Calculated properties

Formula, Symmetry, System, Method, Result
4H hexagonal Ag, -, -, isotropic Eliashberg theory in r²SCAN, "superconducting critical temperature Tc (isotropic Migdal–Eliashberg, r2SCAN, with any spin–orbit coupling correction) 0.0 K"
TbCd3, P63/mmc, -, isotropic Eliashberg theory in r²SCAN, "superconducting critical temperature Tc (isotropic Migdal–Eliashberg, r2SCAN, with any spin–orbit coupling correction) 0.2 K"
Mg6Rh5Cu, Immm, -, isotropic Eliashberg theory in r²SCAN, "superconducting critical temperature Tc (isotropic Migdal–Eliashberg, r2SCAN, with any spin–orbit coupling correction) 0.0 K"
rock-salt ScS, Fm-3m, -, isotropic Eliashberg theory in r²SCAN, "superconducting critical temperature Tc (isotropic Migdal–Eliashberg, r2SCAN, with any spin–orbit coupling correction) 8.5 K"
SmPd2Ga3, P6/mmm, -, isotropic Eliashberg theory in r²SCAN, "superconducting critical temperature Tc (isotropic Migdal–Eliashberg, r2SCAN, with any spin–orbit coupling correction) 1.3 K"
Li4YP2, R-3m, -, isotropic Eliashberg theory in r²SCAN, "superconducting critical temperature Tc (isotropic Migdal–Eliashberg, r2SCAN, with any spin–orbit coupling correction) 0.0 K"
Sc5O6, C2/m, spin-orbit: if heavy, isotropic Eliashberg theory in r²SCAN, "superconducting critical temperature Tc (isotropic Migdal–Eliashberg, r2SCAN, with any spin–orbit coupling correction) 0.5 K"
Y2ReAl3, R-3m, spin-orbit: if heavy, "Eliashberg theory (on r²SCAN's linear response, with PBEsol's spin-orbit correction)", "superconducting critical temperature Tc (isotropic Migdal–Eliashberg, r2SCAN, with any spin–orbit coupling correction) 1.7 K; anisotropic Eliashberg Tc (r2SCAN, with any spin-orbit correction) 1.8 K; electron-phonon coupling strength from r²SCAN with any correction for spin-orbit interaction 0.56; ω_log (r2SCAN, with any SOC correction) 14.0 meV; r2SCAN electronic specific heat coefficient γ, including any spin-orbit correction 12.05 mJ/(mol K²); defect-free London length λL calculated with r2SCAN, including the spin-orbit correction if any 63 nm"
Nb2CuSi2, P4/mbm, spin-orbit: if heavy, isotropic Eliashberg theory in r²SCAN, "superconducting critical temperature Tc (isotropic Migdal–Eliashberg, r2SCAN, with any spin–orbit coupling correction) 10.7 K"
Sc4GaS3, I4/mmm, -, isotropic Eliashberg theory in r²SCAN, "superconducting critical temperature Tc (isotropic Migdal–Eliashberg, r2SCAN, with any spin–orbit coupling correction) 0.0 K"
Ba7Cu5, C2/m, -, isotropic Eliashberg theory in r²SCAN, "superconducting critical temperature Tc (isotropic Migdal–Eliashberg, r2SCAN, with any spin–orbit coupling correction) 0.4 K"
Rh3Cu, R-3m, spin-orbit: if heavy, isotropic Eliashberg theory in r²SCAN, "superconducting critical temperature Tc (isotropic Migdal–Eliashberg, r2SCAN, with any spin–orbit coupling correction) 0.5 K"
NaZr3N4, Pm-3m, spin-orbit: if heavy, isotropic Eliashberg theory in r²SCAN, "superconducting critical temperature Tc (isotropic Migdal–Eliashberg, r2SCAN, with any spin–orbit coupling correction) 2.6 K"
SrPdIn4, Cmcm, -, isotropic Eliashberg theory in r²SCAN, "superconducting critical temperature Tc (isotropic Migdal–Eliashberg, r2SCAN, with any spin–orbit coupling correction) 0.3 K"
L12 TiAl3, -, -, isotropic Eliashberg theory in r²SCAN, "superconducting critical temperature Tc (isotropic Migdal–Eliashberg, r2SCAN, with any spin–orbit coupling correction) 0.0 K"
NiAl2, Fm-3m, spin-orbit: if heavy, isotropic Eliashberg theory in r²SCAN, "superconducting critical temperature Tc (isotropic Migdal–Eliashberg, r2SCAN, with any spin–orbit coupling correction) 0.0 K"